{"compound": "Mo3Co3Al2", "space_group": "R32, No. 155", "method": "DFT-HSE06", "atomic volume [Å³ per atom]": 13}
{"compound": "Ca2HgZnTe4", "space_group": "R3m, No. 160", "method": "DFT (LDA)", "electron effective mass [m0]": 0.09}
{"compound": "NbTaAl6", "space_group": "P4/mmm, No. 123", "method": "DFT-PBEsol", "remark": "doubtful", "intrinsic resistivity at 300 K [μΩ·cm]": 26}
{"compound": "Li4IClBr2", "space_group": "I-4, No. 82", "method": "SevenNet-l3i5 (machine-learned potential)", "formation enthalpy [eV atom⁻¹]": -1.6}